First-principles data

compound	case	method	remark	result
proton-assisted ligand exchange of aqueous [NbOCl(OH)2(H2O)2] with Cl⁻ ([NbOCl(OH)2(H2O)2] + Cl⁻ + H⁺ ⇌ [NbOCl2(OH)(H2O)2] + H2O)	-	LC-ωPBE-D3(BJ)/SMD//B3LYP-D4 with no outer waters and a literature proton hydration energy	not checked against measurements, and ωB97M-V/SMD's mean absolute error on binding constants is 8.1 log units	log K value for the reaction at 25 °C 6.6
Hf(OH)4(H2O)2 + C2H4O2 = Hf(C2H3O2)(OH)3(H2O)3 (aqueous)	ligand, in any protonation state: acetate	r2SCAN-D4/SMD//B3LYP-D4 with 12 explicit outer waters	not checked against measurements, and ωB97M-V/SMD's mean absolute error on binding constants is 1.8 log units	log K value for the reaction at 25 °C 4.6
aqueous ligand exchange reaction [TiO(C2O4)(OH)2]²⁻ + C2H2O4 → [Ti(C2O4)2(OH)2]²⁻ + H2O	ligand, in any protonation state: oxalate	ωB97M-V/SMD//B3LYP-D4 with 12 explicit outer waters	not checked against measurements, and ωB97M-V/SMD's mean absolute error on binding constants is 1.8 log units	log K value for the reaction at 25 °C 13.5; standard Gibbs free energy of reaction at 25 °C -77.2 kJ/mol
the aqueous equilibrium [SnF(OH)3(H2O)2] + HF ⇌ [SnF2(OH)2(H2O)2] + H2O	-	ωB97M-V/SMD//B3LYP-D4 with 12 explicit outer waters plus a DLPNO-CCSD(T) correction found without them	not checked against measurements, and ωB97M-V/SMD's mean absolute error on binding constants is 1.8 log units	log K value for the reaction at 25 °C 6.5
aqueous equilibrium [ReO3(OH)(H2O)] + Cl⁻ + H⁺ ⇌ [ReO3Cl(H2O)2]	-	DLPNO-CCSD(T)/CBS//B3LYP-D4 plus ωB97M-V/SMD solvation with no outer waters and a literature proton hydration energy	not checked against measurements, and ωB97M-V/SMD's mean absolute error on binding constants is 8.1 log units	log K value for the reaction at 25 °C 3.6
the aqueous equilibrium [Sb(OH)3] + H3PO4 + H2O ⇌ [Sb(H2PO4)(OH)2(H2O)2]	ligand, in any protonation state: phosphate	ωB97M-V/SMD//B3LYP-D4 with 12 explicit outer waters plus a DLPNO-CCSD(T) correction found without them	not checked against measurements, and ωB97M-V/SMD's mean absolute error on binding constants is 1.8 log units	log K value for the reaction at 25 °C -1.6
the aqueous equilibrium [MoCl(OH)3(H2O)2] + Cl⁻ + H⁺ ⇌ [MoOCl2(H2O)3] + H2O	-	ωB97M-V/C-PCM//B3LYP-D4 with no outer waters and a literature proton hydration energy	not checked against measurements, and ωB97M-V/SMD's mean absolute error on binding constants is 8.1 log units	log K value for the reaction at 25 °C 4.7
substitution step from [Hf(OH)4(H2O)2] + C2H4O2 to [Hf(C2H3O2)(OH)3(H2O)2] + H2O in water	ligand, in any protonation state: acetate	ωB97M-V/C-PCM//B3LYP-D4 with no outer waters	not checked against measurements, and ωB97M-V/SMD's mean absolute error on binding constants is 8.1 log units	log K value for the reaction at 25 °C 5.7
aqueous ligand exchange reaction [MoO4]²⁻ + C2H5NO2 → [MoO3(C2H3NO2)]²⁻ + H2O	ligand, in any protonation state: acetohydroxamate	DLPNO-CCSD(T)/CBS//B3LYP-D4 plus ωB97M-V/SMD solvation with no outer waters	not checked against measurements, and ωB97M-V/SMD's mean absolute error on binding constants is 8.1 log units	log K value for the reaction at 25 °C 4.1
reaction [HfCl3(OH)3]²⁻ + Cl⁻ + H⁺ ⇌ [HfCl4(OH)2]²⁻ + H2O in aqueous solution	-	r2SCAN-D4/SMD//B3LYP-D4 with 12 explicit outer waters	not checked against measurements, and ωB97M-V/SMD's mean absolute error on binding constants is 1.8 log units	log K value for the reaction at 25 °C -1.2
aqueous equilibrium [CrO3F]⁻ + HF ⇌ [CrO2F2(OH)]⁻	-	PBE0-D3(BJ)/SMD//B3LYP-D4 with no outer waters	not checked against measurements, and ωB97M-V/SMD's mean absolute error on binding constants is 8.1 log units	log K value for the reaction at 25 °C -12.6
the aqueous equilibrium [WO2F4]²⁻ + HF ⇌ [WOF5(OH)]²⁻	-	ωB97M-V/SMD//B3LYP-D4 with 12 explicit outer waters plus a DLPNO-CCSD(T) correction found without them	not checked against measurements, and ωB97M-V/SMD's mean absolute error on binding constants is 1.8 log units	log K value for the reaction at 25 °C -12.0
substitution step from [MoO2(OH)2(H2O)] + C3H6O3 to [MoO2(C3H5O3)(OH)(H2O)] + H2O in water	ligand, in any protonation state: L-lactate	PBE0-D3(BJ)/SMD//B3LYP-D4 with no outer waters	not checked against measurements, and ωB97M-V/SMD's mean absolute error on binding constants is 8.1 log units	log K value for the reaction at 25 °C 1.1
aqueous ligand substitution [VO2(OH)2]⁻ + H3PO4 → [VO2(H2PO4)(OH)]⁻ + H2O	ligand, in any protonation state: phosphate	ωB97M-V/SMD//B3LYP-D4 with 12 explicit outer waters	not checked against measurements, and ωB97M-V/SMD's mean absolute error on binding constants is 1.8 log units	log K value for the reaction at 25 °C 3.5; standard Gibbs free energy of reaction at 25 °C -19.7 kJ/mol
[Ge(OH)6]²⁻(aq) + C4H6O6(aq) ⇌ [Ge(C4H3O6)(OH)3]²⁻(aq) + 3 H2O	ligand, in any protonation state: L-tartrate	DLPNO-CCSD(T)/CBS//B3LYP-D4 plus ωB97M-V/SMD solvation with no outer waters	not checked against measurements, and ωB97M-V/SMD's mean absolute error on binding constants is 8.1 log units	log K value for the reaction at 25 °C 32.4
aqueous ligand exchange reaction [HfF3(OH)3]²⁻ + HF → [HfF4(OH)2]²⁻ + H2O	-	PBE0-D3(BJ)/SMD//B3LYP-D4 with no outer waters	not checked against measurements, and ωB97M-V/SMD's mean absolute error on binding constants is 8.1 log units	log K value for the reaction at 25 °C 13.6
the aqueous equilibrium [Sn(OH)4(H2O)2] + H4SiO4 ⇌ [Sn(H3SiO4)(OH)3(H2O)2] + H2O	ligand, in any protonation state: silicate	ωB97M-V/C-PCM//B3LYP-D4 with no outer waters	not checked against measurements, and ωB97M-V/SMD's mean absolute error on binding constants is 8.1 log units	log K value for the reaction at 25 °C 2.7
the aqueous equilibrium [TaO(OH)3(H2O)2] + NH2OH ⇌ [Ta(NH2O)(OH)4(H2O)] + H2O	ligand, in any protonation state: hydroxylamine	DLPNO-CCSD(T)/CBS//B3LYP-D4 plus ωB97M-V/SMD solvation with no outer waters	not checked against measurements, and ωB97M-V/SMD's mean absolute error on binding constants is 8.1 log units	log K value for the reaction at 25 °C 2.5
aqueous complexation equilibrium NbOCl(OH)3(H2O)⁻ + H⁺ + Cl⁻ = NbOCl2(OH)2(H2O)⁻ + H2O	-	ωB97M-V/C-PCM//B3LYP-D4 with no outer waters and a literature proton hydration energy	not checked against measurements, and ωB97M-V/SMD's mean absolute error on binding constants is 8.1 log units	log K value for the reaction at 25 °C 2.8
binding of NO3⁻ to [TaO(OH)3(H2O)2] in water with uptake of one H⁺ to form [Ta(NO3)(OH)4(H2O)] and H2O	ligand, in any protonation state: nitrate	r2SCAN-D4/SMD//B3LYP-D4 with no outer waters and a literature proton hydration energy	not checked against measurements, and ωB97M-V/SMD's mean absolute error on binding constants is 8.1 log units	log K value for the reaction at 25 °C 4.4
aqueous ligand exchange reaction [MoO4]²⁻ + C6H6O2 → [MoO3(C6H4O2)]²⁻ + H2O	ligand, in any protonation state: catecholate	r2SCAN-D4/SMD//B3LYP-D4 with 12 explicit outer waters	not checked against measurements, and ωB97M-V/SMD's mean absolute error on binding constants is 1.8 log units	log K value for the reaction at 25 °C -0.6
aqueous equilibrium [MoO3(OH)]⁻ + C2H4O3 ⇌ [MoO2(C2H2O3)(OH)(H2O)]⁻	ligand, in any protonation state: glycolate	ωB97M-V/SMD//B3LYP-D4 with 12 explicit outer waters plus a DLPNO-CCSD(T) correction found without them	not checked against measurements, and ωB97M-V/SMD's mean absolute error on binding constants is 1.8 log units	log K value for the reaction at 25 °C 5.3
substitution step from [MoF3(OH)(H2O)2] + HF to [MoF4(H2O)2] + H2O in water	-	r2SCAN-D4/SMD//B3LYP-D4 with no outer waters	not checked against measurements, and ωB97M-V/SMD's mean absolute error on binding constants is 8.1 log units; a structure keeps a stray imaginary mode	log K value for the reaction at 25 °C 4.3
aqueous equilibrium [SiO(OH)3]⁻ + HF ⇌ [SiF(OH)4]⁻	-	DLPNO-CCSD(T)/CBS//B3LYP-D4 plus ωB97M-V/SMD solvation with no outer waters	not checked against measurements, and ωB97M-V/SMD's mean absolute error on binding constants is 8.1 log units	log K value for the reaction at 25 °C 9.0
the aqueous equilibrium [RuO(H2O)5]²⁺ + HF ⇌ [RuF(OH)(H2O)4]²⁺ + H2O	-	r2SCAN-D4/SMD//B3LYP-D4 with no outer waters	not checked against measurements, and ωB97M-V/SMD's mean absolute error on binding constants is 8.1 log units	log K value for the reaction at 25 °C 0.7
aqueous ligand substitution [MoO3(OH)]⁻ + C2H6O2 → [MoO3(C2H5O2)]⁻ + H2O	ligand, in any protonation state: ethylene glycol	DLPNO-CCSD(T)/CBS//B3LYP-D4 plus ωB97M-V/SMD solvation with no outer waters	not checked against measurements, and ωB97M-V/SMD's mean absolute error on binding constants is 8.1 log units	log K value for the reaction at 25 °C -1.4
reaction [SnCl2(OH)4]²⁻ + Cl⁻ + H⁺ ⇌ [SnCl3(OH)3]²⁻ + H2O in aqueous solution	-	ωB97M-V/SMD//B3LYP-D4 with 12 explicit outer waters plus a DLPNO-CCSD(T) correction found without them	not checked against measurements, and ωB97M-V/SMD's mean absolute error on binding constants is 1.8 log units	log K value for the reaction at 25 °C 5.0
aqueous ligand exchange reaction [MoO4]²⁻ + C2H2O4 → [MoO3(C2O4)]²⁻ + H2O	ligand, in any protonation state: oxalate	LC-ωPBE-D3(BJ)/SMD//B3LYP-D4 with no outer waters	not checked against measurements, and ωB97M-V/SMD's mean absolute error on binding constants is 8.1 log units	log K value for the reaction at 25 °C 13.8
the aqueous equilibrium [Hf(OH)4(H2O)2] + C3H7NO2 ⇌ [Hf(C3H6NO2)(OH)3(H2O)] + 2 H2O	ligand, in any protonation state: β-alaninate	DLPNO-CCSD(T)/CBS//B3LYP-D4 plus ωB97M-V/SMD solvation with no outer waters	not checked against measurements, and ωB97M-V/SMD's mean absolute error on binding constants is 8.1 log units	log K value for the reaction at 25 °C 5.9
reaction [VO(O2)(H2O)4]⁺ + H2O2 ⇌ [VO(H2O2)(O2)(H2O)3]⁺ + H2O in aqueous solution	ligand, in any protonation state: peroxide	ωB97M-V/SMD//B3LYP-D4 with 12 explicit outer waters	not checked against measurements, and ωB97M-V/SMD's mean absolute error on binding constants is 1.8 log units	log K value for the reaction at 25 °C -0.9; standard Gibbs free energy of reaction at 25 °C 5.3 kJ/mol
binding of HF to [TiOF4]²⁻ in water to give [TiF5(OH)]²⁻	-	PBE0-D3(BJ)/SMD//B3LYP-D4 with 12 explicit outer waters	not checked against measurements, and ωB97M-V/SMD's mean absolute error on binding constants is 1.8 log units	log K value for the reaction at 25 °C 4.6
substitution step from [TaF(OH)4(H2O)] + HF to [TaF2(OH)3(H2O)] + H2O in water	-	ωB97M-V/C-PCM//B3LYP-D4 with no outer waters	not checked against measurements, and ωB97M-V/SMD's mean absolute error on binding constants is 8.1 log units	log K value for the reaction at 25 °C 9.4